Simulation summary

According to DFT-r2SCAN, substitutional erbium on the germanium site in zinc-blende GeSi has a r_min(Er–Si), charge state q = +1 of 2.65 Å, an off-center distance of the Er dopant, charge state +1 of 1.01 Å, a r_min(Er–Si), charge state q = 0 of 2.70 Å, an off-center distance of the Er dopant, charge state 0 of 1.03 Å, a r_min(Er–Si), charge state q = -1 of 2.72 Å and an off-center distance of the Er dopant, charge state -1 of 1.04 Å.